Computed values

| Crystal | Space group | System | Theory | E_surf [J m⁻²] |
|---|---|---|---|---|
| rhombohedral CoPdNi2(11-20) surface | R3m, rhombohedral | 7.7 Å thin film | PET-OMat-S (machine-learned potential) | 1.95 |
| MgHfPt2Sb2 | I-42d | (110) surface, 8.9 Å film | PET-MAD-S 1.6 (machine-learned potential) | 1.22 |